Formula  Space group  Theory  Cell volume per atom [A^3/atom]
RbAuN$_4$  I4/mmm  r²SCAN  27.2
Li$_3$PH$_2$  Pmc2$_1$  r2SCAN+rVV10  10.7
ThBi$_2$Te  Cmcm  vdW-DF-cx  31.9
Sr$_2$Pd$_6$B  Fm$\bar{3}$m  r²SCAN  17.1
Zr$_2$NbAu  P4$_2$/mmc  LDA  18.7
Cs$_2$BeInBr$_5$  I4/mcm  r2SCAN+rVV10  34.6
NdRu2Rh2B4  P-4  r2SCAN+rVV10  12.5
GeSiAs$_2$  P6$_3$/mmc  r2SCAN+rVV10  23.6
PbHgF$_6$  R$\bar{3}$  r²SCAN  16.0
LiTl$_2$GaF$_6$  R$\bar{3}$m  r²SCAN  14.1
Cs$_3$NaO$_2$  R$\bar{3}$m  r2SCAN+rVV10  29.8
Ta$_3$RhH  P4$_2$/mmc  r2SCAN+rVV10  14.0